## amorphous InGaZnO4 of low density (5.53 g/cm³), O atom (bonded to 1 In, 1 Ga and 2 Zn; 3.33 Å from the defect) at an O vacancy holding one H (charge +1; as H on metal; the missing O was bonded to 2 In and 1 Zn; nearest metals In at 1.9 Å, In at 2.0 Å, In at 3.2 Å, Zn at 3.4 Å and In at 3.4 Å)
r²SCAN results
remark: such values missed their lab check; a learned potential made the glass; includes a lasting rearrangement of the glass
C_Q(¹⁷O): 2.73 MHz
quadrupole asymmetry parameter η: 0.51